Calculated properties

Calculations on orthorhombic Pt₃Pd₃Cr₂ (space group Fmmm, #69) (spins antiparallel between neighbouring (100) planes) with PBEsol yield a V/N of 14.3 Å³/atom.
With PBEsol, we obtain for orthorhombic Bi₂CdMgNaCs (space group Pmm2, #25) an E_f of -0.37 eV/atom.
Calculations on trigonal Mo₂Si (space group P3̄1m, #162) with PBEsol+DMFT yield a max. long-lived d moment (PM state) of 0.062 μ_B, an instantaneous d-shell moment (maximum over sites) of 1.762 μ_B and a ratio of the quasiparticle effective mass to the band mass of 1.109.
With HSE06, we obtain for tetragonal AlScMgTe₄ (space group I4̄, #82) (+0.5% axial strain in the [110] direction) a calculated energy gap of 2.16 eV.